Simulation summary

Ag2Cu3NiSn2 (#6) by WC -> density of states N(E) averaged over approximately EF ± 0.2 eV 0.378 states/eV per atom
L12 MgAg3 (Pm-3m) by DFT (LDA) -> density of states N(E) averaged over approximately EF ± 0.2 eV 0.284 states/eV per atom, mean carrier speed at the Fermi energy 12.62 10⁵ m/s
cubic CaNbO3 by DFT (PBEsol) (remark: doubtful) -> density of states N(E) averaged over approximately EF ± 0.2 eV 0.235 states/eV per atom
Co2CuIn (#156), in the Co2CuAl lattice by RPBE -> density of states N(E) averaged over approximately EF ± 0.2 eV 0.739 states/eV per atom, maximum atom-resolved spin moment 1.685 μB
CSi3 (#115) by DFT (PBE) -> density of states N(E) averaged over approximately EF ± 0.2 eV 0.139 states/eV per atom
Li2CuSb (Fm-3m) by DFT (PBEsol) -> density of states N(E) averaged over approximately EF ± 0.2 eV 0.322 states/eV per atom, mean carrier speed at the Fermi energy 6.535 10⁵ m/s, elastic stiffness c11 37.81 GPa, elastic stiffness c12 57.93 GPa, elastic stiffness c44 55.53 GPa
Mg2InPO2 (#139) by DFT (PBE) -> density of states N(E) averaged over approximately EF ± 0.2 eV 0.118 states/eV per atom
Ir4Cd (#166), biaxially strained by +1.5% in the (0001) plane by DFT (r2SCAN) -> density of states N(E) averaged over approximately EF ± 0.2 eV 0.905 states/eV per atom, strain energy 12.27 meV atom⁻¹, mean biaxial stress (tension positive) 8.367 GPa
PtCuAl4 (#65) by LAK -> density of states N(E) averaged over approximately EF ± 0.2 eV 0.307 states/eV per atom
Hf2CoPtSi4 (#6) by DFT (PBE) -> density of states N(E) averaged over approximately EF ± 0.2 eV 0.403 states/eV per atom
TaWO4 (#65), biaxially strained by +1% in the (001) plane by DFT (PBE) -> density of states N(E) averaged over approximately EF ± 0.2 eV 0.441 states/eV per atom, strain energy 3.751 meV atom⁻¹, mean biaxial stress (tension positive) 5.343 GPa
RuNiSi4 (R-3m), at 12 GPa by DFT (PBEsol) -> density of states N(E) averaged over approximately EF ± 0.2 eV 0.315 states/eV per atom